PET-OMAD-S+D3(BJ) (machine-learned potential) run on GaAlN₂ (P3m1), -1% equibiaxial strain in (0001) finished: strain energy = 2.974 meV/atom, mean in-plane stress σ_∥ (positive = tensile) = -4.513 GPa